First-principles data

- CuAgCdSiSe2Te2 [C2]: HLE16 theoretical Eg^dir 0.994 eV
- infinite-layer YNiO₂: optPBE-vdW density of states within about 0.2 eV of the Fermi energy 0.335 states/eV per atom, average vF 4.670 10⁵ m/s, near-EF spin polarization -10.41 %